First-principles data

O-site Cl dopant in low-density a-InGaZnO4 (5.53 g/cc), original site bonds O–Ga 1.85 Å, O–Zn 1.93 Å, O–In 2.14 Å, EF = E_CBM, chemical potentials from ½Cl2 and ½O2
functional: r2SCAN
remark: a learned potential made the glass; not checked against measurements; one site in one model; the ion has left its site, so it's more like an interstitial near a neutral vacancy; includes a lasting rearrangement of the glass
energy of formation for charge state -1: 1.62 eV